With r2SCAN, we obtain for Sc$_{4}$SnC$_{2}$S (P$\bar{6}$m2) a 3d-projected electron count per Sc site in the occupied bands of 1.7, a DOS-weighted average of E − E$_{F}$ over occupied Sc 3d states of -2.67 eV, a 5s-projected electron count per Sn site in the occupied bands of 1.6, a DOS-weighted average of E − E$_{F}$ over occupied Sn 5s states of -7.03 eV, a 5p-projected electron count per Sn site in the occupied bands of 2.9 and a DOS-weighted average of E − E$_{F}$ over occupied Sn 5p states of -2.26 eV.